With HISS, we obtain for W substituting for Ga together with added H near the amorphous SiO2/amorphous InGaZnO4 interface (structural model 2) (2.5 Å into the amorphous InGaZnO4 from interface 1) (remark: one site in one model; a metastable level in HSE06; the glass itself may hold the carrier; the passivant doesn't stay bonded at the defect; includes a wider rearrangement of the stack; an unsure charge correction; its depth differs with its charge; the same calculation in HSE06 missed its lab check) a +3/+2 trap level above the valence band edge of amorphous InGaZnO4 of 2.83 eV.
With HSE06, we obtain for oxygen interstitial near the heterointerface of an amorphous Al2O3 film on amorphous InGaZnO4 (5.3 Å into the amorphous InGaZnO4 from interface 2, bonded to 1 Ga + 1 O + 1 Zn at charge +2, bonded to 1 Ga + 2 In at charge -2) (remark: one site in one model; the glass itself may hold the carrier; not converged with the cell's size; its depth differs with its charge; this method missed its lab check) a 0/-2 trap level above the valence band edge of amorphous InGaZnO4 of 1.87 eV, an E_CBM(a-InGaZnO4) − ε(0/-2) of 0.75 eV, a 0/-2 trap level above the valence band edge of amorphous Al2O3 of 1.79 eV and an E_CBM(a-Al2O3) − ε(0/-2) of 3.64 eV.